DFT results

La6NO5 (C2/m) by MACE-MPA-0 (machine-learned potential) (remark: without LO-TO splitting) → highest phonon wavenumber at q = 0 (without LO–TO splitting) 320 cm-1
Pt9ZnIn2 (P4/mmm), neutral platinum-on-indium antisite defect (PtIn), 24-atom supercell, elemental reference states by hybrid DFT (HSE06) (remark: doubtful: it includes the strain energy of another functional's geometry) → formation energy E_f 2.38 eV
V2Ru, film with its surfaces parallel to the (0001) planes, approx. thickness: 13 Å, orientation: {111} (parent cubic basis), substitution: Nb for outermost V by hybrid DFT (HSE06) → mean density of states in a window of roughly ±0.2 eV centred on EF 0.548 states/eV per atom
Ga6P4SbAs (C222), neutral As-on-Ga antisite (next to 4 P), 48-atom cell by evGW0@r2SCAN → theoretical widest band gap in the vicinity of the Fermi level 0.763 eV, theoretical HOMO-LUMO gap 0.763 eV
ScGeTaO6(100) (P42nm), film thickness 7.0 Å by hybrid DFT (HSE06) → VBM depth below vacuum 8.72 eV
Ca2Fe2Ge2N (C2/m) by hybrid DFT (HSE06) → mean density of states in a window of roughly ±0.2 eV centred on EF 0.285 states/eV per atom
Ga3Al3P4As2 (Pm), neutral interstitial aluminum (Al_i), 24-atom supercell, elemental reference states by r2SCAN+D3(BJ) (remark: doubtful: it includes the strain energy of another functional's geometry) → formation energy E_f 3.35 eV
Mn2IrAl (F-43m) by DFT (PBEsol) (remark: doubtful) → compression modulus 209 GPa
Y2MnS4 (Fd-3m) by DFT (PBEsol) → formation energy -1.66 eV/atom
LaTa2Ir2 (I4/mmm), cobalt at the iridium position (CoIr), site fraction 1/10 by GAM → mean density of states in a window of roughly ±0.4 eV centred on EF 0.722 states/eV per atom
TiTaO4 (P2/c) by DFT (PBEsol) (remark: without LO-TO splitting) → highest phonon wavenumber at q = 0 (without LO–TO splitting) 729 cm-1
Ba3SrFe2O9 (P-3m1) by optB88-vdW (remark: not the ground state) → highest spin magnetic moment among all atomic sites 2.248 μ_B
Co2NiCu(11-20) (P3m1), film thickness 7.4 Å by vdW-DF-C09 (remark: doubtful) → spin polarization around the Fermi energy -73.47 %
HfSn2S6 (P-31m), sheet, 3 layers by HISS → theoretical bandgap 2.27 eV
MgHg3Zn2S6 (Cm), arsenic at the sulfur position (AsS) (next to 2 Hg and 2 Zn), site fraction 1/18 by HISS → theoretical widest band gap in the vicinity of the Fermi level 0.863 eV, total magnetization of the cell 1 μ_B, highest spin magnetic moment among all atomic sites 0.250 μ_B
Cr5Fe3(010) (Cmmm), film thickness 9.9 Å by EV93 (remark: doubtful) → magnetic moment per atom 0.97 Bohr magnetons per atom
HfCuSi2(100) (P4/nmm), film thickness 3.7 Å by DFT-LDA → mean density of states in a window of roughly ±0.2 eV centred on EF 0.359 states/eV per atom
Ba4IrCuZn2 (P-6m2) by hybrid DFT (HSE06) → mean density of states in a window of roughly ±0.4 eV centred on EF 0.626 states/eV per atom
Sc2AsTe (R-3m), chlorine at the tellurium position (ClTe), site fraction 1/7 by r2SCAN+SOC (remark: doubtful: it includes the strain energy of another functional's geometry) → substitutional energy -0.22 eV
Nb3WMn8 (P3m1), neutral Mn vacancy (site 3 of 4), 36-atom cell, from the pure elements by DFT (PBEsol) → formation energy E_f 2.52 eV
Y4Al4O11 (Pm), neutral missing aluminum atom (VAl) (5-fold site), 38-atom supercell by DD-RSH-CAM → theoretical widest band gap in the vicinity of the Fermi level 2.908 eV, theoretical HOMO-LUMO gap 2.455 eV, total magnetization of the cell 1 μ_B, highest spin magnetic moment among all atomic sites 0.034 μ_B
WCoGe (P-62m) by MACE-MPA-0 (machine-learned potential) → mean atomic volume 13.3 Å3/atom
GdCo3Ga2 (P6/mmm), neutral Gd vacancy (6-fold site), 36-atom cell, from the pure elements by DFT (PBEsol) → formation energy E_f 4.19 eV
CuAu5Sn4(110) (I4), film thickness 17.8 Å by DFT (PBEsol) → mean density of states in a window of roughly ±0.2 eV centred on EF 0.410 states/eV per atom